rev-vdW-DF2//r²SCAN+rVV10 run on LaF3(0001), ligand transfer F* + AlH(CH3)2 → H* + AlF(CH3)2, which hands H to a top La atom (originally bonded to 9 F), 1.33 nm² cell (remark: not checked against measurements) finished: binding energy of the reactant on the surface before reaction (negative if bound) = -1.53 eV
HSE06-D3(BJ)//r²SCAN+rVV10 run on OH-functionalized amorphous Ta2O5 (4.7 groups/nm²), reaction O-TiCl3* + H2O → O-TiCl2(OH)* + HCl (co-reactant's ligand exchange; following O-H* + TiCl4 → O-TiCl3* + HCl; the grafted Ti is bonded to two O and one OH of the surface), 1.27 nm² cell (remark: not checked against measurements; one patch of a glass that a learned potential made) finished: reactant Ead (negative for exothermic adsorption) = -0.88 eV, E(separated products) − E(separated reactants) = 0.31 eV, ΔE from infinitely separated reactants to infinitely separated products for the best of the sites tested = 0.09 eV, ΔE (separated reactants → adsorbed products, before desorption) = -0.17 eV, desorption energy of the gas-phase product = 0.48 eV
RPBE//r²SCAN+rVV10 run on clean a-HfO2, ligand transfer O* + CF4 → O-CF3* + F*, which hands F to a top Hf atom (originally bonded to 5 O), 1.19 nm² cell (remark: not checked against measurements; one patch of a glass that a learned potential made) finished: binding energy of the reactant on the surface before reaction (negative if bound) = 0.27 eV, reaction energy with the separated reactants as the zero of energy = -1.02 eV, energy of reaction at the most stable site found, referenced to the separated reactants = -1.90 eV
ωB97M-V//r²SCAN+rVV10 run on clean GaSb(110) surface, reaction Al(CH3)3(g) → Al(CH3)2* + CH3* (dissociative adsorption; Al(CH3)2 goes to the Sb atom and CH3 to the Ga atom) at two bonded surface atoms (bare Ga and bare Sb), 1.58 nm² cell (remark: not checked against measurements) finished: pre-reaction adsorption energy, negative when bound = -0.86 eV, reaction energy with the separated reactants as the zero of energy, to the product = -1.20 eV
rev-vdW-DF2//r²SCAN+rVV10 run on SiO2(101) (α-cristobalite, 4.9 single silanols/nm²), reaction O-GaMe2* + tBuOH → O-GaMe(OtBu)* + CH4 (co-reactant's ligand exchange; following O-H* + GaMe3 → O-GaMe2* + CH4; the grafted Ga is bonded to one O and one OH of the surface), 1.63 nm² cell (remark: not checked against measurements) finished: reactant Ead (negative for exothermic adsorption) = -0.98 eV, E(separated products) − E(separated reactants) = -0.68 eV, ΔE from infinitely separated reactants to infinitely separated products for the best of the sites tested = -1.22 eV, ΔE (separated reactants → adsorbed products, before desorption) = -0.90 eV, desorption energy of the gas-phase product = 0.22 eV
r²SCAN+rVV10 run on Si0.5Ge0.5(100) with OH on the Si end and H on the Ge end of every dimer, alternating sides along the dimer row, reaction O-H* + InMe3 → O-InMe2* + CH4 (first ligand exchange), 1.22 nm² cell (remark: not checked against measurements; one random arrangement of the alloy) finished: pre-reaction adsorption energy, negative when bound = -1.06 eV, energy of reaction between isolated reactants and isolated products = -1.63 eV, reaction energy ΔE, separated reactants → adsorbed products (before desorption) = -1.70 eV, desorption energy of the gaseous product = 0.07 eV
rev-vdW-DF2//r²SCAN+rVV10 run on InAs(001)-β2(2×4), clean, reaction H2S(g) → SH* + H* (dissociative adsorption) at the two atoms of one dimer (bare As and bare As), the dimer is a top one, 2.96 nm² cell (remark: not checked against measurements) finished: pre-reaction adsorption energy, negative when bound = -0.56 eV, reaction energy with the separated reactants as the zero of energy, to the product = 0.16 eV
RPBE//r²SCAN+rVV10 run on clean AlN(10-10) surface, reaction C3H8(g) → CH(CH3)2* + H* (dissociative adsorption; CH(CH3)2 goes to the Al atom and H to the N atom) at two top atoms that face each other across a trough (bare Al and bare N), 1.23 nm² cell (remark: not checked against measurements) finished: reactant Ead (negative for exothermic adsorption) = 0.13 eV, E_rxn of the product vs. separated reactants = -0.23 eV
HSE06-D3(BJ)//r²SCAN+rVV10 with a ωB97M-V cluster correction run on otherwise H-covered Ge(001)-2×1, reaction Ge2H6(g) → Ge2H5* + H* (dissociative adsorption; Ge2H5 goes to the Ge atom and H to the Sn atom) at the two atoms of one dimer (bare Ge and bare Sn), 2.56 nm² cell (remark: not checked against measurements) finished: pre-reaction adsorption energy, negative when bound = -0.67 eV, reaction energy with the separated reactants as the zero of energy, to the product = -1.68 eV
ωB97M-V//r²SCAN+rVV10 run on bixbyite-structure Y2O3(111) fluorinated to 9.3 F per nm², etch step HF(g) → F (on 1 Y) + H (on 1 O) (HF splitting its H-F bond, starting over Y and O), 1.94 nm² cell (remark: not checked against measurements; the surface has many forms, and lower ones may exist) finished: binding energy of the reactant on the surface before reaction (negative if bound) = -0.64 eV, reaction energy with the separated reactants as the zero of energy = -1.58 eV
rev-vdW-DF2//r²SCAN+rVV10 run on otherwise clean GaP(001) 2×4 surface with mixed dimers, reaction AsH2C(CH3)3(g) + Cl* → AsHC(CH3)3* + HCl(g) (exchange with a surface group; the molecule's H atom bonds to the surface group's Cl atom, and the rest of the molecule stays on the surface) at a surface Ga atom, a neighbouring P bears H, 2.36 nm² cell (remark: not checked against measurements) finished: reactant Ead (negative for exothermic adsorption) = -0.91 eV, E(separated products) − E(separated reactants) = 0.34 eV, ΔE (separated reactants → adsorbed products, before desorption) = -0.06 eV, desorption energy of the gas-phase product = 0.39 eV
rev-vdW-DF2//r²SCAN+rVV10 run on otherwise H-terminated 3C-SiC(001)-(2×1) surface, reaction H(g) + SiH2Cl* → SiH2* + HCl(g) (abstraction by a radical) at a surface Si atom, a neighbouring Si bears H, 1.52 nm² cell (remark: not checked against measurements) finished: pre-reaction adsorption energy, negative when bound = -0.09 eV, energy of reaction between isolated reactants and isolated products = -0.07 eV, reaction energy ΔE, separated reactants → adsorbed products (before desorption) = -0.19 eV, desorption energy of the gaseous product = 0.12 eV
rev-vdW-DF2//r²SCAN+rVV10 run on adsorbate-free MgO(100), ligand transfer O* + PCl3 → O-PCl2* + Cl*, which hands Cl to a top Mg atom (originally bonded to 5 O), 1.41 nm² cell (remark: not checked against measurements) finished: binding energy of the reactant on the surface before reaction (negative if bound) = -1.36 eV, reaction energy with the separated reactants as the zero of energy = -0.80 eV
HSE06-D3(BJ)//r²SCAN+rVV10 run on β-Si3N4(0001) with 6.0 Si-H and 6.0 NH per nm², etch step (*N)2(*NH)SiH + HCl(g) → (*N)2(*NH)SiCl + H2(g) (HCl replacing H), 1.50 nm² cell (remark: not checked against measurements) finished: initial-state adsorption energy Ead (negative for binding) = -0.36 eV, E(separated products) − E(separated reactants) = -0.95 eV, energy of the adsorbed products relative to the separated reactants = -1.03 eV, desorption energy of the gas-phase product = 0.09 eV
RPBE//r²SCAN+rVV10 run on HfF4(100) facet, ligand transfer F* + SnCl4 → Cl* + SnFCl3, which hands Cl to a top Hf atom (originally bonded to 6 F), 1.52 nm² cell (remark: not checked against measurements) finished: binding energy of the reactant on the surface before reaction (negative if bound) = 0.63 eV, E_rxn, isolated reactants to isolated products = 0.65 eV, reaction energy before product desorption, relative to the separated reactants = 1.03 eV, product desorption energy = -0.38 eV
r²SCAN+rVV10 run on InN(000-1):H, reaction AlCl3(g) + H* → AlCl2* + HCl(g) (exchange with a surface group; the molecule's Cl atom bonds to the surface group's H atom, and the rest of the molecule stays on the surface) at a surface N atom, H on three top atoms in four, 1.30 nm² cell (remark: not checked against measurements) finished: pre-reaction adsorption energy, negative when bound = -3.79 eV, energy of reaction between isolated reactants and isolated products = -0.51 eV, reaction energy ΔE, separated reactants → adsorbed products (before desorption) = -0.92 eV, desorption energy of the gaseous product = 0.41 eV
rev-vdW-DF2//r²SCAN+rVV10 run on bare TiN(100), reaction H2S → SH* + H* (dissociative adsorption), 1.16 nm² cell (remark: not checked against measurements; its electronic state is in doubt) finished: pre-reaction adsorption energy, negative when bound = -0.52 eV, reaction energy with the separated reactants as the zero of energy, to the product = -0.63 eV
RPBE//r²SCAN+rVV10 run on five-coordinate site of ScF3(100), ligand transfer F* + Al(C2H5)3 → C2H5* + AlF(C2H5)2, which hands C2H5 to a top Sc atom (originally bonded to 5 F), 1.62 nm² cell (remark: not checked against measurements) finished: binding energy of the reactant on the surface before reaction (negative if bound) = -0.36 eV, reaction energy before product desorption, relative to the separated reactants = 0.86 eV, ΔE (separated reactants → separated products, most stable surface structure found) = 1.09 eV
HSE06-D3(BJ)//r²SCAN+rVV10 with a ωB97M-V cluster correction run on OH-functionalized Si(100)-(2×1) with one OH/H pair on each dimer, identically oriented throughout the row, reaction O-H* + ZrCp(NMe2)3 → O-Zr(C5H5)(NMe2)2* + HNMe2 (first ligand exchange), 1.18 nm² cell (remark: not checked against measurements) finished: reactant Ead (negative for exothermic adsorption) = -1.06 eV, E(separated products) − E(separated reactants) = -1.69 eV, ΔE (separated reactants → adsorbed products, before desorption) = -1.93 eV, desorption energy of the gas-phase product = 0.25 eV
r²SCAN+rVV10 run on amorphous ZrF4, ligand transfer F* + TiCl4 → Cl* + TiFCl3, which hands Cl to a top Zr atom (originally bonded to 6 F), 1.39 nm² cell (remark: not checked against measurements; one site of one small amorphous model) finished: binding energy of the reactant on the surface before reaction (negative if bound) = -0.58 eV, E_rxn, isolated reactants to isolated products = 0.04 eV, reaction energy before product desorption, relative to the separated reactants = -0.64 eV, product desorption energy = 0.68 eV
r²SCAN+rVV10 run on H-terminated In0.5Ga0.5P(001)-(2×2), reaction Zn(C2H5)2(g) + H* → ZnC2H5* + C2H6(g) (exchange with a surface group; the molecule's C atom bonds to the surface group's H atom, and the rest of the molecule stays on the surface) at a surface P atom, one H on each dimer, 1.28 nm² cell (remark: not checked against measurements; one random arrangement of the alloy) finished: reactant Ead (negative for exothermic adsorption) = -0.77 eV, E(separated products) − E(separated reactants) = -1.17 eV, ΔE (separated reactants → adsorbed products, before desorption) = -1.45 eV, desorption energy of the gas-phase product = 0.28 eV
rev-vdW-DF2//r²SCAN+rVV10 run on 2×1-reconstructed Ge(001), otherwise H-terminated, reaction SiH2Cl2(g) → SiH2Cl* + Cl* (dissociative adsorption; SiH2Cl goes to the Ge atom and Cl to the Ga atom) at the two atoms of one dimer (bare Ge and bare Ga), 2.56 nm² cell (remark: not checked against measurements) finished: pre-reaction adsorption energy, negative when bound = -0.43 eV, reaction energy with the separated reactants as the zero of energy, to the product = -1.16 eV
ωB97M-V//r²SCAN+rVV10 run on LiF(100), ligand transfer F* + AlH(CH3)2 → H* + AlF(CH3)2, which hands H to a top Li atom (originally bonded to 5 F), 1.18 nm² cell (remark: not checked against measurements) finished: binding energy of the reactant on the surface before reaction (negative if bound) = -1.28 eV
HSE06-D3(BJ)//r²SCAN+rVV10 run on Ge(100)-(2×1):F with one F per dimer atom, etch step (*Ge)2(*GeF)GeF + HF(g) → (*Ge)2GeF2 + *GeHF (HF breaking the Ge-Ge dimer bond), 1.28 nm² cell (remark: not checked against measurements) finished: initial-state adsorption energy Ead (negative for binding) = -0.47 eV